Simulation summary

orthorhombic In3GaSbAs3 [Amm2] was studied in DFT-r2SCAN (remark: without LO-TO splitting), where its top zone-centre optical mode equals 231 cm⁻¹.

tetragonal BeCdGe2Bi4 [I-4] was studied in DFT-r2SCAN, where its ΔHf equals 0.20 eV per atom.

cubic LiNbOsPb [F-43m] was studied in MACE-MPA-0+D3(BJ) (machine-learned potential), where its longitudinal wave velocity of the polycrystalline aggregate equals 4.458 km/s, its vt (polycrystal) equals 1.953 km/s and its θD from elastic constants equals 259.6 K.

orthorhombic In2SSe2 [Imm2] was studied in DFT (LDA), where its ΔHf equals -0.51 eV per atom.

orthorhombic Y2RuCoZn [Imm2] was studied in DFT-PBEsol (remark: without LO-TO splitting), where its top zone-centre optical mode equals 222 cm⁻¹.

Within DFT-r2SCAN, cubic NaKInGaF6 [F-43m] (shear strain of +4.5% between the [001] and [110] directions) is found to have an E_strained − E_unstrained of 1.211 meV/atom and a shear component of the stress tensor of 0.650 GPa.

monoclinic Pd5Sn [C2/m] ((010) biaxial strain, ε = -1.5%) was studied in PET-OMat-S (machine-learned potential), where its lowest Γ-point phonon frequency excluding acoustic modes (imaginary reported as negative) equals 95.34 cm⁻¹.

tetragonal Cd4HgSeTe4 [I-4] was studied in DFT-HSE06, where its calculated direct gap Eg,dir equals 1.136 eV.